When MgZrPd2Sb2 in I-42d (at 600 K) is calculated with DFT-r2SCAN, the ω at 50% κph accumulation (100 nm grains) is 59 cm⁻¹ and the ω at 90% κph accumulation (100 nm grains) is 111 cm⁻¹.
We ran r²SCAN+rVV10 on AgAl5Te8 in P-42m (at 300 K) and found that its ω at 50% κph accumulation (100 nm grains) is 44 cm⁻¹ and its ω at 90% κph accumulation (100 nm grains) is 101 cm⁻¹.
We ran r²SCAN+U on namansilite (MnNaSi₂O₆) (at a temperature of 300 K) and found that its ω at 50% κph accumulation (100 nm grains) is 110 cm⁻¹ and its ω at 90% κph accumulation (100 nm grains) is 336 cm⁻¹.
We ran r²SCAN+U on orthorhombic samarium manganite (at a temperature of 300 K) and found that its ω at 50% κph accumulation (100 nm grains) is 81 cm⁻¹ and its ω at 90% κph accumulation (100 nm grains) is 384 cm⁻¹.